| Crystal | Space group | Method | Remark | Enthalpy of mixing ΔH$_{mix}$ from the Amm2 end members CaLaCoCu and LiLaCoCu [meV per atom] |
|---|---|---|---|---|
| Cu$_{3}$Co$_{3}$La$_{3}$Ca$_{2}$Li | C2, #5 | optB88-vdW | doubtful: it includes the strain energy of another functional's geometry | 13.45 |
| Cu$_{3}$Co$_{3}$La$_{3}$CaLi$_{2}$ | C2, #5 | DFT (LDA) | doubtful: it includes the strain energy of another functional's geometry | 6.524 |